Simulation summary

Al1 Ga3 Mg2 O8 [R3m]
functional: DFT-r2SCAN
average electron effective mass: 0.31 m0

Ga2 Li2 Se1 Te3 [C2]
functional: r2SCAN+D3(BJ)+SOC
remark: doubtful
average electron effective mass: 0.52 m0